reaction Mo(PhEt)2* + O* → Mo(cyclo[C(CHCH3)CHCHCHCHCH])(PhEt)* + OH* on Mo(110) precovered with 4.6 O per nm², 1.75 nm² cell, PhEt: ethylbenzene / RPBE//rev-vdW-DF2 (remark: the clean surface's cell may differ in width) / transition-state destabilization relative to the clean surface, both energies referenced to the gas (positive = less stable): 1.00 eV
reaction Ru(EtCp)(dmpd)* → Ru(EtCp)* + dmpd* on Ru(0001) precovered with 5.0 H per nm², 1.59 nm² cell, dmpd: 2,4-dimethylpentadienyl / r2SCAN+rVV10//rev-vdW-DF2 (remark: the same calculation in rev-vdW-DF2 missed its lab check on clean surfaces' barriers; the search may have missed a lower arrangement of the layer; DFT didn't follow the whole path; the clean surface's value is doubtful) / transition-state destabilization relative to the clean surface, both energies referenced to the gas (positive = less stable): -0.06 eV